Simulation summary

[r2SCAN+rVV10] Cs1 Pt1 Te3 U1 (Cmcm): total DOS at the Fermi energy calculated with SOC = 0.41 per eV per atom
[r2SCAN+rVV10] Hg1 Np1 Rb1 Te3 (Cmcm): Rb 4p electron count per atom (filled states) = 6.0, occupied Rb 4p band center relative to the valence band maximum = -11.91 eV, Hg 5d electron count per atom (filled states) = 9.9, occupied Hg 5d band center relative to the valence band maximum = -7.73 eV, Np 6d electron count per atom (filled states) = 2.0, Np 5f electron count per atom (filled states) = 4.2